DFT results

Crystal & System & Method & Remark & Activation energy from the adsorbed state [eV] & Transition-state energy relative to the separated reactants [eV] & Reverse activation barrier E$_{a}$,r with respect to the adsorbed products [eV] \\
\hline
α-cristobalite SiO$_{2}$(101) with a single-silanol surface concentration of 4.9 × 10¹⁴ cm⁻² & reaction OH* + tBuOH → OtBu* + H2O (surface group's replacement), 1.63 nm² cell & rev-vdW-DF2//r²SCAN+rVV10 & not checked against measurements & 1.47 & 0.57 & 1.30 \\